| compound | symmetry | case | functional | remark | result |
|---|---|---|---|---|---|
| Mg<sub>4</sub>Bi<sub>2</sub>N | I4/mmm | - | PBEsol | - | N(E) within ~0.2 eV of E<sub>F</sub> 0.345 states/eV per atom; G<sub>Hill</sub> 17.49 GPa; Hill Young's modulus E<sub>H</sub> 47.81 GPa; elastic stiffness constant C<sub>11</sub> 88.83 GPa; elastic stiffness constant C<sub>12</sub> 54.30 GPa; elastic stiffness constant C<sub>13</sub> 37.98 GPa |
| Ge2 Nb1 Sb2 V1 | P4mm | neutral Nb monovacancy (v_Nb), supercell size: 24 atoms | r²SCAN | - | N(E) within ~0.4 eV of E<sub>F</sub> 0.355 states/eV per atom |
| NiAs-type magnesium selenide(11-20) surface | - | film 11.5 angstroms in thickness | BEEF-vdW | - | γ<sub>surf</sub> 0.6 J/m² |
| ilmenite nickel titanium oxide | - | Se-on-Ti substitution (SeTi), sublattice concentration 1/8 | r²SCAN | not the ground state | lattice parameter along the a axis 5.029 angstrom; lattice parameter c 13.90 angstrom; average nearest-neighbor distance at the 6-coordinate dopant site 2.110 angstrom; lattice volume change on a per-atom basis 1.443 % |
| MoO<sub>2</sub>Cl<sub>2</sub> (molybdenum dioxydichloride) | - | free-standing 2D crystal | PBEsol | - | EA 5.9 eV |
| Mg<sub>2</sub>IrZn<sub>2</sub> | C2/c | In-on-Zn substitution (InZn), sublattice concentration 1/12 | r²SCAN | - | lattice parameter along the a axis 9.728 angstrom; b 4.889 angstrom; lattice parameter c 7.088 angstrom; average nearest-neighbor distance at the 12-coordinate dopant site 2.874 angstrom; lattice volume change on a per-atom basis 1.737 % |
| YSc3In2N6 | P3m1 | O substituting for N (site 1 of 6), 1 in 24 | SevenNet-0 (machine-learned potential) | - | substitution energy E<sub>sub</sub> -2.4 eV |
| CsCl-type RhIn | Pm-3m | Sb-on-Rh substitution (SbRh), sublattice concentration 1/16 | PBEsol | - | substitution energy E<sub>sub</sub> 3.1 eV |